* parallel bilayer of ZnCl2 in the CdI2 structure on PtS2, stacking AbC–BcA, stacking written from the bottom layer up, anion sites capitalized, lattice mismatch fully accommodated by strain: HSE06 on r2SCAN+rVV10 geometries (remark: not checked against measurements) computed band gap Eg 2.68 eV
* Li-Y co-doped h-BN-like ZnO (4.17% Li, 4.17% Y of cation sites), constrained to be planar, fully relaxed Zn44Li2Y2O48 supercell, one special quasi-random structure: PBEsol (remark: the same calculation in HSE06 missed its lab check) computed band gap Eg (counting any defect levels) 0.98 eV